First-principles data

Zn5S2Se2Te (R3m) was studied in DFT-LDA (remark: doubtful: the gap is so narrow that the bands may be inverted), where its direction-averaged hole mass mh (harmonic mean) equals 0.243 m0. FeMoCr2 (R-3m) was studied in MACE-MPA-0 (machine-learned potential), where its compression modulus equals 216 GPa. Within r²SCAN+D3(BJ), GaIn3Se3S (Cm) (6 GPa) is found to have a V/N of 24.0 Å³/atom. Within AM05, InPdIrHf (F-43m) is found to have a V/N of 16.9 Å³/atom. Within TM, CsCl-type PdMn (-2.4% equibiaxial strain in (001)) (remark: not the ground state) is found to have a total magnetic moment per atom of 2.24 μB/atom. In3AlAsSb3 (Amm2) was studied in HSE06 hybrid DFT, where its calculated lowest direct bandgap equals 0.358 eV and its direction-averaged hole mass mh (harmonic mean) equals 0.075 m0. Within DFT (PBEsol), KNaIn2Br4 (P2/m) is found to have a polycrystalline transverse sound velocity of 1.387 km s⁻¹ and an elastic Debye temperature θD of 144.6 K. Within r2SCAN meta-GGA, PbSi4C5 (I-4) is found to have a CBM effective mass of 0.34 m0. Within DFT (PBEsol), NiPtIr2 (Pmmm) is found to have a polycrystalline transverse sound velocity of 2.677 km s⁻¹ and an elastic Debye temperature θD of 374.4 K. Within HSE06 hybrid DFT, Mg3CaO4 (Pmmm) is found to have a formation energy per atom of -2.79 eV atom⁻¹. Within PET-MAD-S 1.6 (machine-learned potential), Ti2ZnSn (P4/mmm) is found to have an arithmetic mean of the Voigt and Reuss shear moduli of 57.90 GPa, an E_Hill of 147.5 GPa, a second-order elastic constant C11 of 150.0 GPa, a second-order elastic constant C12 of 77.27 GPa, a second-order elastic constant C13 of 83.82 GPa and a second-order elastic constant C33 of 201.7 GPa. Within revTPSS, AuNiHf2 (P4mm) is found to have a density of electronic states g(E) within roughly 0.2 eV on either side of the Fermi level of 0.613 states/eV per atom and a Fermi-surface average of vF of 3.887 10⁵ m/s. Within r2SCAN meta-GGA, HfV2MoO6 (R3) (remark: doubtful: the gap is so narrow that the bands may be inverted) is found to have a CBM effective mass of 4.70 m0. Within GLLB-SC, CaPb2S3 (P-3m1) is found to have a direction-averaged hole mass mh (harmonic mean) of 0.313 m0. Zn4S3O (P63mc) was studied in DFT (PBEsol), where its V/N equals 17.1 Å³/atom. Within HSE06 hybrid DFT, B3PAsSb (P3m1) is found to have a CBM effective mass of 0.31 m0. Within HSE12s, Zn5Ag (P4/mmm) is found to have a calculated energy band gap of 0.00 eV. Pb3SiO6 (R-3) was studied in TPSS (remark: doubtful: it includes the strain energy of another functional's geometry), where its formation energy per atom equals -1.43 eV atom⁻¹. Zn2STe (P-4m2) was studied in HSE06 hybrid DFT, where its lowest zone-centre optic mode frequency (negative when imaginary) equals 71.64 cm⁻¹. Ga2ScYN4 (P4mm) was studied in HSE06 hybrid DFT (remark: without LO-TO splitting), where its maximum zone-center phonon frequency (no LO-TO splitting) equals 809 cm⁻¹. Zn8Se3Te5 (P3m1) was studied in r2SCAN meta-GGA, where its unit cell dimension a equals 4.201 Å, its lattice parameter c equals 27.61 Å, its mass density equals 5.500 g/cm3 and its average nearest-neighbor distance equals 2.538 Å. IrRuYSi2 (I-4m2) was studied in DFT (PBEsol) (remark: without LO-TO splitting), where its maximum zone-center phonon frequency (no LO-TO splitting) equals 461 cm⁻¹. Within DFT (PBEsol), AuCaSb (P63mc) (remark: without LO-TO splitting) is found to have a maximum zone-center phonon frequency (no LO-TO splitting) of 218 cm⁻¹. Ga4CO4 (I-4) (uniaxial strain ε = +1.5% along [110]) was studied in r2SCAN meta-GGA, where its V/N equals 13.0 Å³/atom.